crystal	symmetry	system	method	remark	result	experiment
Pt₂Si	Fm3̄m, cubic	-	TM	-	E_f -0.69 eV atom⁻¹	Pt2Si (I4/mmm): formation enthalpy -213.4 kJ/mol, or -0.73719 eV/atom
YCuAl	C2/m	-	r2SCAN	-	volume 19.3 Å3/atom	-
MoAg₃	Pmmm, orthorhombic	-	PET-OMat-S (machine-learned potential)	-	shear modulus (VRH average) 45.19 GPa; VRH Young's modulus 120.0 GPa; isotropic Poisson ratio (VRH) 0.328; longitudinal sound velocity vl (polycrystalline) 4.167 km s⁻¹; transverse sound velocity vt of the polycrystalline aggregate 2.110 km s⁻¹; Debye temperature from elastic constants 273.0 K	-
CaSnSe₂	P4/mmm, tetragonal	-	rVV10	-	volume 27.6 Å3/atom	-
LaCoC₂	Amm2, orthorhombic	-	PBEsol+DMFT	-	max. long-lived d moment (PM state) 0.158 μ_B; largest instantaneous d-shell magnetic moment 1.448 μ_B; m*/m_band 1.288	-
Sr₂AlFeO₆	Fm3̄m, cubic	-	r2SCAN	not the ground state	net magnetization 0.30 μB/atom	-
MgCo2Al3	P4/mmm	on the lattice of MgRu2Al3	HSEsol	-	DOS near EF (about ±0.2 eV) 0.268 states/eV per atom; spin polarization around the Fermi energy -15.08 %; highest spin magnetic moment among all atomic sites 1.228 μ_B	-
Cs₂LiRhF₆	P3̄m1, trigonal	-	r2SCAN	-	E_f -2.66 eV atom⁻¹	-